Computed values

[HSE06 on r²SCAN geometries] cubic InP in F-43m, Ge_In substitutional defect in the In core of a pure-edge Lomer dislocation, Burgers vector 1/2⟨110⟩, line along ⟨110⟩, glide plane (001), core structure: 5/7 ring, one defect per 16.7 Å of line (remark: the same calculation in r2SCAN missed its lab check in Si; includes the potential of a charged line, which depends on the cell; the crystal between the cell's cores is strongly sheared): binding energy to the dislocation in charge state +1 (positive = attractive) = 1.29 eV
[HSE06 on r²SCAN geometries] cubic C in Fd-3m, Si substituting for C at the 90° Shockley partial, Burgers vector 1/6⟨112⟩, line along ⟨110⟩, glide plane (111), core structure: glide set, with the double-period reconstruction, one defect per 10.1 Å of line (remark: the same calculation in r2SCAN missed its lab check in Si): binding energy to the dislocation (positive = attractive) at a Fermi level 0.01 eV above the VBM = 2.66 eV, binding energy to the dislocation (positive = attractive) at a Fermi level 4.81 eV above the VBM = 3.79 eV
[DFT (r2SCAN)] cubic Si in Fd-3m, Ga interstitial at the 90° Shockley partial dislocation, Burgers vector 1/6⟨112⟩, line along ⟨110⟩, glide plane (111), core structure: glide set, with the single-period reconstruction, one defect per 15.4 Å of line (remark: this method missed its lab check; the clean core has a lower form, which was corrected for): Eb to the dislocation (Eb > 0 attractive), EF at midgap, q_core = 0, q_bulk = +1 = 1.02 eV, binding energy to the dislocation in charge state +1 (positive = attractive) = 0.90 eV
[DFT (r2SCAN)] cubic Ge in Fd-3m, Pb_Ge at a Lomer edge dislocation, Burgers vector 1/2⟨110⟩, line along ⟨110⟩, glide plane (001), core structure: 5/7 ring, one defect per 16.1 Å of line (remark: this method missed its lab check in Si; the clean dislocation would itself be charged; the crystal between the cell's cores is strongly sheared): binding energy to the dislocation in charge state 0 (positive = attractive) = 0.99 eV